Computed values

Within hybrid DFT (HSE06), the (V_O–Ca_Zr) defect complex in monoclinic zirconium oxide in P21/c, no. 14 (charge +1, spin 1/2, on the O site with 3 Zr at a mean 2.09 Å, about C1 symmetry, nucleus: O with 4 Zr at 2.15 to 2.27 Å, 2.73 Å from the atom with the most spin) (remark: this charge is never the stable one) is found to have a p-projected spin magnetization within the atom's PAW sphere of 0.018 electrons.